| crystal | symmetry | case | functional | remark | result |
|---|---|---|---|---|---|
| monoclinic Hf0.5Zr0.5O2, space group P21/c, doped with gallium (6.25% of cation sites) and containing 1.56% compensating oxygen vacancies | - | Hf15Zr15Ga2O63 SQS supercell, one configuration, matched to the polar phase's (001) plane at +3% biaxial strain, own lowest-energy orientation | r²SCAN+rVV10 | not checked against measurements | mean static k value at fixed strain 18.7; clamped static ε⊥ with the long axis and the twofold axis in-plane 20.4; mean electronic dielectric constant 4.65; smallest eigenvalue of the static εr tensor at zero strain change 16.0; intermediate principal value of the clamped static dielectric tensor 19.3; largest principal static relative permittivity ε^S 20.8 |
| CrB-type NbB | Cmcm | r2SCAN structure, axes c < a < b | r²SCAN+SOC | - | average carrier speed at the Fermi level 6.91 ×10⁵ m/s |
| non-crystalline In-Ga oxide of metal composition In:Ga = 1:2 | - | Ga atom (bonded to 5 O; 2.41 Å from the defect) at interstitial H (charge +1; as a hydroxyl; nearest metals Ga at 2.4 Å, Ga at 2.5 Å, In at 2.6 Å, In at 2.9 Å and In at 3.1 Å) | r²SCAN | not checked against measurements; a learned potential made the glass; without the cell's charged background, about 0.2 eV higher per unit of positive charge; with the core hole its sign may differ | initial-state Ga 1s core-level shift (CLS) from the mean Ga binding energy in the defect-free film 0.22 eV; initial-state gallium 1s core-electron binding energy minus that of the same atom without the defect 0.03 eV |
| SiBr3N(CH3)2* → N(CH3)2* + SiBr3* on Si-terminated C54-TiSi2(111) | - | - | harmonic transition-state theory on optB88-vdW//rev-vdW-DF2 | the same calculation in rev-vdW-DF2 missed its lab check on barriers; a lower path, on which other bonds change too, may exist; only an estimate, as no saddle converged; further bonds break past the saddle | decadic logarithm of the forward rate coefficient in s⁻¹ at 200 °C 1.1; decadic logarithm of the forward rate coefficient in s⁻¹ at 300 °C 3.1; decadic logarithm of the forward rate coefficient in s⁻¹ at 400 °C 4.5; log10(k_rev/s⁻¹) at 300 °C, per site at unit coverages -2.2; base-10 logarithm of the reactive sticking coefficient at 300 °C -8.1 |
| polar Pca2₁ HfO2 containing Mg on 9.38% of cation sites together with compensating O-site vacancies on 4.69% of O sites | - | fully relaxed, single Hf29Mg3O61 SQS | HSE06 | not checked against measurements | unit-cell parameter a 5.202 Å; lattice parameter b 5.037 Å; c-axis lattice constant 5.067 Å |
| methylated amorphous SiO2 (a model of SiOCH), with 2.8 Si-CH3 and 1.4 OH per nm² | - | bis(cyclopentadienyl)ruthenium adsorbed, 1.45 nm² cell, gas at 10 Pa | transition-state theory on HSE06-D3(BJ)//r²SCAN+rVV10 | not checked against measurements; one patch of a glass that a learned potential made; the slab may have a lower form | log10 θ_mol,eq (fractional, non-reactive) at 250 °C -5.4 |
| As2Se3 | C2/m | W(i) center | G0W0 from r²SCAN + r²SCAN+rVV10 relaxation energies | a lower state may be missing; spin-orbit coupling matters here, and is left out; less sure for a partly filled d or f shell; a charge may not be stable; not converged with the cell's size; not checked against measurements | ε(0/2−) − Ev 0.89 eV |
| gaseous ZrPh4 | - | - | PBE0-D3(BJ) | - | r(Zr-C) between the central atom and the ligand 2.208 Å; intrinsic atomic orbital charge on the central Zr 1.38 e; q(Zr) of the central atom from Bader analysis 2.23 e |